First-principles data

When rhombohedral LaCeH<sub>6</sub> (space group R-3m) is calculated with WC, the magnetic moment per atom is 0.13 μB/atom.
We ran PBEsol on α-Cr<sub>2</sub>O<sub>3</sub> (-2.25% uniaxial strain along [0001]) and found that its magnetic moment per atom is 0.00 μB/atom.
We ran r2SCAN on triclinic ZrV<sub>6</sub>Pb<sub>2</sub>O<sub>18</sub> (space group P1) and found that its magnetic moment per atom is 0.00 μB/atom.
We ran PBE on rhombohedral Fe<sub>2</sub>CoPt (space group R3m) and found that its magnetic moment per atom is 1.87 μB/atom.